First-principles data

compound & space group & system & functional & result \\
\hline
HfOS & P4/nmm & - & r2SCAN+rVV10 & shear modulus 102 GPa; Young's modulus 260 GPa \\
Ni2 Y1 Zr1 & Amm2, No. 38 & - & PBEsol & volume 18 Å³ per atom \\
F8 Ni5 O1 & P$\bar{1}$, No. 2 & - & r2SCANh & volume 11 Å³ per atom \\
Cu1 Si1 Sr1 & P2$_{1}$/c, No. 14 & - & r2SCAN & density 4.40 g/cm³; energy above competing phases 58 meV/atom; cohesive energy 3.81 eV/atom; states at Fermi level 0.44 per eV per atom \\
Sc17RuTaMo2O36 & P1 & - & r2SCAN & density 4.71 g/cm³; energy above competing phases 19 meV/atom; cohesive energy 6.87 eV/atom \\
Bi1 Co3 Sn2 Ta1 Ti1 V1 & Cm, No. 8 & - & PBEsol & shear modulus 70 GPa; Young's modulus 184 GPa \\
Ag2 Cs1 I3 & Cmcm, No. 63 & - & r2SCAN+rVV10 & formation energy -0.8 eV per atom \\
ordered Ta$_{0.2}$Nb$_{0.8}$C & Immm, No. 71 & - & r2SCAN & net magnetic moment 0.0 μB per atom \\
zinc tin phosphide & Cm, No. 8 & neutral V$_\text{Zn}$ center, zinc-rich environment & r2SCAN & formation energy 3.2 eV \\
Cl2 Dy1 La1 O2 & P4/nmm, No. 129 & - & r2SCAN+rVV10 & bulk modulus 88 GPa \\
(101) In1 La1 Na2 Pb4 surface & I4/mmm, No. 139 & - & r2SCAN+rVV10 & surface energy 0.6 J/m² \\
(11$\bar{2}$1) Ge2 Sn1 surface & P$\bar{3}$m1, No. 164 & - & r2SCAN & surface energy 0.9 J/m² \\
Nd1 O3 Tl1 & Ibca, No. 73 & element: O, temperature: 1200, vacancies: 2 & PET-OMat corrected by r2SCAN, by classical dynamics & log10 of O's tracer diffusion coefficient (or its upper limit) at 1200 K with 2% of its sites empty, in dynamics under a potential corrected by DFT -6.33 cm²/s; log ionic conductivity of O (or its upper limit) at 1200 K with 2% of its sites empty -0.83 log₁₀ of S/cm; activation energy of O's diffusion with 2% of its sites empty, in dynamics under a potential corrected by DFT 0.91 eV \\
N2 Sc1 Tc1 & Pnma, No. 62 & - & r2SCAN & bulk modulus 257 GPa \\
(001) ordered Hf$_{0.25}$Zr$_{0.75}$FeGe$_{0.5}$Si$_{0.5}$ surface & Pmm2, No. 25 & - & r2SCAN & surface energy 1.9 J/m² \\
Pt1 Te2 Y2 & Pn$\bar{3}$m, No. 224 & - & r2SCAN+rVV10 & formation energy -1.2 eV per atom \\